crystal; space group; system; functional; remark; thermoelectric power (TEP) at 900 K with doping of 1e+18 per cubic centimetre [μV/K]; thermoelectric power (TEP) at 900 K with doping of 1e+19 per cubic centimetre [μV/K]; thermoelectric power (TEP) at 900 K with doping of 1e+20 per cubic centimetre [μV/K]; thermoelectric power (TEP) at 900 K with doping of 1e+21 per cubic centimetre [μV/K]
BaPtGe; P213; electrons; r²SCAN with spin–orbit coupling; The undoped crystal's own electrons and holes change the coefficient by 10 μV/K or more up to 10²¹ per cm³ at 300 K, up to 10²¹ at 600 K and up to 10²¹ at 900 K, and the second set's often at heavier doping and lower temperature too. Those values, of which some even have their sign reversed, hang on the overlap, and on giving electrons and holes the same relaxation time. HSE06 gives these bands no gap; 16; 16; 15; 10